## adsorbed CoF₂ on Co(0001)
optB88-vdW//rev-vdW-DF2 results
remark: the same calculation in rev-vdW-DF2 missed its lab check
adsorbate binding energy (negative = attractive): -2.76 eV
formation energy relative to Co(s), HF(g) and H₂(g): -0.52 eV

## HfI₄ on the bare (101) surface of anatase TiO₂, undissociated, 0.86 molecules/nm²
r2SCAN+rVV10 results
remark: not checked against measurements
electronic adsorption energy ΔE_ads, exothermic negative: -2.52 eV

## SnCl₄ on hydroxylated α-Al₂O₃(0001) with 15.3 bridging OH per nm², undissociated, 0.73 molecules/nm²
HSE06-D3//r2SCAN+rVV10 results
remark: not checked against measurements; a bond of the surface opens
electronic adsorption energy ΔE_ads, exothermic negative: -1.28 eV

## BuOH adsorbed on hydroxylated monoclinic HfO2(-111), with 2.3 terminal OH and 2.3 bridging OH per nm², undissociated, 0.76 molecules/nm²
rev-vdW-DF2//r2SCAN+rVV10 results
remark: not checked against measurements
electronic adsorption energy ΔE_ads, exothermic negative: -1.38 eV

## SiH₄/In₀.₅Ga₀.₅As(110), clean surface, undissociated, 0.69 molecules/nm²
RPA+rSE@PBEsol//r2SCAN+rVV10 results
remark: not checked against measurements; the alloy is an ordered stand-in
electronic adsorption energy ΔE_ads, exothermic negative: -0.31 eV

## Si-terminated NiSi₂(111) slab with adsorbed cyclo[C(CH₂CH₃)(SiCl₃)CHCHCHCH]
optB88-vdW//rev-vdW-DF2 results
remark: the same calculation in rev-vdW-DF2 missed its lab check
adsorbate binding energy (negative = attractive): -1.06 eV
reaction energy of formation from gaseous CH₄, SiH₄, HCl and H₂: 3.45 eV

## atomic O adsorbed on hydroxylated wurtzite ZnO(10-10), with 3.0 terminal OH, 3.0 bridging OH and 3.0 H2O per nm², coverage 0.75 per nm²
HSE06-D3//r2SCAN+rVV10 results
remark: not checked against measurements; at best metastable, as a reacted form is lower in r2SCAN+rVV10; a bond of the surface opens
electronic adsorption energy ΔE_ads, exothermic negative: -1.60 eV
adsorption energy relative to ½ O₂: 1.12 eV

## pyridine adsorbed on Si(100)-(2×1), with one Cl on each dimer atom, coverage 0.85 per nm², intact
r2SCAN+rVV10 results
remark: not checked against measurements
electronic adsorption energy ΔE_ads, exothermic negative: -0.30 eV